Simulation summary

compound & space group & method & formation energy [eV per atom] \\
\hline
orthorhombic Ga₂LaPt & Cmcm & r2SCAN meta-GGA & -0.96 \\
orthorhombic GeLaSb & Cmcm & r2SCAN+rVV10 & -0.95 \\
orthorhombic AlInO₄Zn & Imma & r2SCAN meta-GGA & -2.25 \\
monoclinic BrCF₃ & P2₁ & r2SCAN+rVV10 & -1.44 \\
monoclinic Ni₃Sb₂Te₂ & Cm & r2SCAN meta-GGA & -0.21 \\
rhombohedral BaO₃Sb & R-3 & r2SCAN meta-GGA & -2.20 \\
triclinic Ag₇CaCd₄Ge₄S₁₆ & P1 & r2SCAN meta-GGA & -0.52 \\
tetragonal Ba₈O₂₄Ti₇Zr & I4mm & r2SCAN+rVV10 & -3.51 \\
cubic Cd₃NZr₃ & Fd-3m & r2SCAN+rVV10 & -0.70 \\
hexagonal AgPrSn & P6₃mc & r2SCAN meta-GGA & -0.69 \\
MnGa2 & P-1 & r2SCAN meta-GGA & -0.10 \\
orthorhombic Bi₂O₅Ti & Pnma & r2SCAN meta-GGA & -2.05 \\
pyrite-type RhTe₂ & - & r2SCAN meta-GGA & -0.43 \\
tetragonal Ge₂Ni₁₁Te₄ & P4mm & r2SCAN+rVV10 & -0.22 \\
tetragonal AlInSe₄Sr & P4/nbm & r2SCAN+rVV10 & -1.33 \\
tetragonal O₄SnSr₂ & P4₂/ncm & r2SCAN meta-GGA & -2.65 \\